Q: What does TM give for the (010) surface plane of NbWPd₂Si₂ (space group P2₁/m) (5.5 Å film)?
A: The density of states within about 0.2 eV of the Fermi energy is 0.761 states/eV per atom.

Task: estimate the PBEsol result for the (110) surface of Ba5Ag (space group P4/mmm) (5.9 Å film).
Answer: density of states within about 0.2 eV of the Fermi energy 1.437 states/eV per atom

Q: What does r²SCAN give for a free-standing 2D crystal of VPtS₂Se₂ (space group C2/m) (2 layers)?
A: The density of states within about 0.2 eV of the Fermi energy is 0.282 states/eV per atom, the spin polarisation near the Fermi level is 51.24 % and the largest local spin magnetic moment μ_spin is 1.234 Bohr magnetons.

Q: What does SG4 give for the (11-20) surface of Hf2ZnC (space group R-3m) (9.7 Å film)?
A: The density of states within about 0.2 eV of the Fermi energy is 0.659 states/eV per atom.

Task: estimate the LDA result for Pd2Ni (space group I4/mmm).
Answer: density of states within about 0.2 eV of the Fermi energy 1.654 states/eV per atom, average vF 2.697 10⁵ m/s, spin polarisation near the Fermi level -65.63 % and largest local spin magnetic moment μ_spin 0.852 Bohr magnetons

Task: estimate the r2SCAN+SOC result for the (11-20) surface of La3P2 (space group R-3m) (8.3 Å film).
Answer: density of states within about 0.2 eV of the Fermi energy 0.825 states/eV per atom

Task: estimate the optB88-vdW result for Mg7Sn (space group I4/mmm).
Answer: density of states within about 0.2 eV of the Fermi energy 0.362 states/eV per atom

Q: What does r²SCAN give for the (100) surface plane of CoPd₂ (space group C2/m) (19.4 Å film)?
A: The density of states within about 0.2 eV of the Fermi energy is 0.764 states/eV per atom, the spin polarisation near the Fermi level is -67.62 % and the largest local spin magnetic moment μ_spin is 2.276 Bohr magnetons.

Task: estimate the r2SCAN+SOC result for the (001) surface plane of Au₂Cu (space group I4/mmm) (11.0 Å film).
Answer: density of states within about 0.2 eV of the Fermi energy 0.265 states/eV per atom

Task: estimate the LDA result for La₂PdAl₆ (space group P3̄m1).
Answer: density of states within about 0.2 eV of the Fermi energy 0.600 states/eV per atom

Task: estimate the r²SCAN result for the (11-20) surface of Zr2TiNbN4 (space group P-6m2) (6.1 Å film).
Answer: density of states within about 0.2 eV of the Fermi energy 0.383 states/eV per atom

Task: estimate the r2SCAN+SOC result for the (100) surface plane of SrCd₂Ge₂ (space group I4/mmm) (8.9 Å film).
Answer: density of states within about 0.2 eV of the Fermi energy 0.428 states/eV per atom

Task: estimate the HSE06 result for the (112̄0) surface plane of Ni₂CuAl₂ (space group P3m1) (4.0 Å film) (remark: doubtful).
Answer: density of states within about 0.2 eV of the Fermi energy 0.395 states/eV per atom

Q: What does SCAN+rVV10 give for Rh₃Sn (space group I4/mmm)?
A: The density of states within about 0.2 eV of the Fermi energy is 1.263 states/eV per atom and the average vF is 2.146 10⁵ m/s.

Q: What does HISS give for a (100) film of IrCu (about 11 Å thick ({111} on the underlying cubic axes))?
A: The density of states within about 0.2 eV of the Fermi energy is 0.703 states/eV per atom.

Q: What does HSE06 give for BaCaNi4Ge2 (space group P-6m2)?
A: The density of states within about 0.2 eV of the Fermi energy is 0.501 states/eV per atom.

Q: What does r²SCAN give for MoRu (space group C2)?
A: The density of states within about 0.2 eV of the Fermi energy is 0.919 states/eV per atom.

Q: What does MS1 give for a (0001) slab of dihafnium selenide (about 12 Å thick, with Ti for the outermost Hf)?
A: The density of states within about 0.2 eV of the Fermi energy is 0.730 states/eV per atom, the spin polarisation near the Fermi level is 27.43 % and the largest local spin magnetic moment μ_spin is 0.984 Bohr magnetons.

Q: What does r2SCAN+SOC give for Y₂PdGe (space group Amm2)?
A: The density of states within about 0.2 eV of the Fermi energy is 0.433 states/eV per atom and the average vF is 3.773 10⁵ m/s.

Task: estimate the r2SCAN+SOC result for the (101) surface plane of Nb₂Cu (space group I4/mcm) (13.3 Å film).
Answer: density of states within about 0.2 eV of the Fermi energy 1.073 states/eV per atom

Task: estimate the HSE06 result for the (110) surface plane of PtAg₃Zn₄ (space group P4/mmm) (10.2 Å film) (remark: doubtful).
Answer: density of states within about 0.2 eV of the Fermi energy 0.304 states/eV per atom

Q: What does HSEsol give for the (100) surface plane of VPd₇ (space group I4/mmm) (3.9 Å film)?
A: The density of states within about 0.2 eV of the Fermi energy is 0.458 states/eV per atom.

Q: What does HSE06 give for the (101) surface plane of Ti₄WGe₃ (space group I4/mcm) (11.3 Å film)?
A: The density of states within about 0.2 eV of the Fermi energy is 0.489 states/eV per atom.

Task: estimate the PBEsol result for the (110) surface plane of AgCu (space group P4/mmm) (6.1 Å film) (remark: doubtful).
Answer: density of states within about 0.2 eV of the Fermi energy 0.270 states/eV per atom